Calculated properties

formula, symmetry, case, expt., theory, remark, result
Na2LiNi3O6, "P-1, No. 2", -, -, DFT-PBEsol, -, density of states within about 0.4 eV of the Fermi level 0.347 states/eV per atom; spin polarisation near the Fermi level 71.91 %; largest spin moment on one atom 0.736 μB
TaZr2NbO8, P-4m2, at 5 GPa, -, DFT-PBE, doubtful, density of states within about 0.4 eV of the Fermi level 0.521 states/eV per atom
Pb2SiGe3, "P3m1, No. 156", -, -, DFT-PBEsol, -, density of states within about 0.4 eV of the Fermi level 0.192 states/eV per atom
Fe2CoNi, Pmma, -, -, DFT-PBEsol, doubtful, density of states within about 0.4 eV of the Fermi level 1.234 states/eV per atom; spin polarisation near the Fermi level -15.63 %
Fe6PtNi5, "P4/mmm, No. 123", -0.8% uniaxial strain along [110], -, DFT-PBE, -, "density of states within about 0.4 eV of the Fermi level 0.784 states/eV per atom; spin polarisation near the Fermi level -50.19 %; largest spin moment on one atom 2.704 μB; energy relative to the unstrained cell 0.359 meV/atom; uniaxial stress, positive in tension -1.079 GPa"
As2AlB3N6, "P3m1, No. 156", at 2 GPa, -, rev-vdW-DF2, -, density of states within about 0.4 eV of the Fermi level 0.193 states/eV per atom
InAs, "Cmcm, No. 63", -, -, DFT-PBEsol, -, density of states within about 0.4 eV of the Fermi level 0.387 states/eV per atom; energy relative to the P4/mmm structure -207.5 meV/atom
V3ReS8, "P-6m2, No. 187", at 1.5 GPa, -, RPBE, -, density of states within about 0.4 eV of the Fermi level 0.548 states/eV per atom; spin polarisation near the Fermi level -11.12 %; largest spin moment on one atom 0.877 μB
MnFe2Pt3Ni6, Pmm2, +1.2% biaxial strain in the (100) plane, -, DFT-PBEsol, -, "density of states within about 0.4 eV of the Fermi level 0.787 states/eV per atom; spin polarisation near the Fermi level -35.50 %; largest spin moment on one atom 3.405 μB; energy relative to the unstrained cell 2.784 meV/atom; mean in-plane stress, positive in tension 3.258 GPa"
B6N5As, Cm, -, -, rev-vdW-DF2, -, density of states within about 0.4 eV of the Fermi level 0.118 states/eV per atom
V2O3, "Pnma, No. 62", -, "V2O3 (monoclinic, C2/c): ordered moment 1.25 μB (for V, antiferromagnetic phase)", DFT-PBE, -, density of states within about 0.4 eV of the Fermi level 0.652 states/eV per atom; spin polarisation near the Fermi level 65.09 %; largest spin moment on one atom 1.654 μB
Pb2CGe, Cm, -1% biaxial strain in the (100) plane, -, DFT-PBEsol, doubtful, density of states within about 0.4 eV of the Fermi level 0.333 states/eV per atom; energy relative to the unstrained cell 1.227 meV/atom